With HSE06, we obtain for Al2In2PAs3 (#12) (+2.4% biaxial strain in the (001) plane) a calculated energy band gap of 0.00 eV.

With r2SCAN, we obtain for Si3C (#115) (-0.8% biaxial strain in the (001) plane) a volume per atom of 14.5 Å3/atom.

Calculations on ordered PdIn0.5Al0.5 (#225) with LDA (remark: doubtful) yield an average v_F of 10.93 10⁵ m/s.

Calculations on Ca2HfZrP4 (P2/m) with PET-MAD-S 1.6 (machine-learned potential) yield a bulk modulus K of 84 GPa.

Calculations on Hg2B (#164) with RPA@r2SCAN (remark: doubtful: it includes the strain energy of another functional's geometry) yield a formation energy from the elements of 0.39 eV atom⁻¹.

With PET-OMat-S (machine-learned potential), we obtain for Cd4Zn2Se5Te (#8) a formation energy from the elements of -0.61 eV atom⁻¹.

With HSE06, we obtain for TaPt6Sn (#123) a density of states N(E) averaged over approximately E_F ± 0.2 eV of 0.362 states/eV per atom.

Calculations on TiFeCoSi (#216) (+0.75% biaxial strain in the (001) plane) with MS-B86bl yield a density of states N(E) averaged over approximately E_F ± 0.2 eV of 0.431 states/eV per atom, an average v_F of 2.551 10⁵ m/s, a spin polarization near the Fermi level of 100 %, a highest spin magnetic moment among all atomic sites of 0.691 μ_B, an E_strained − E_unstrained of 0.854 meV/atom and a mean in-plane normal stress in the tension-positive convention of 1.692 GPa.

Calculations on ScCdPt4 (F-43m) with optB88-vdW yield a calculated energy band gap of 0.00 eV.

Calculations on La3Au3SbAs2H3 (#146) with PBEsol (remark: doubtful: the gap is so narrow that the bands may be inverted) yield a m_e* of 0.68 m_e.

With LDA, we obtain for K2AlInTe4 (#121) an orientationally averaged effective hole mass (harmonic average) of 0.626 m_e, a Voigt–Reuss–Hill shear modulus of 14.80 GPa, a Hill Young's modulus E_H of 36.88 GPa, a c11 of 39.14 GPa and a c12 of 15.94 GPa.

With HSE06, we obtain for BaPdAlGa (#160) a bulk modulus K of 54 GPa.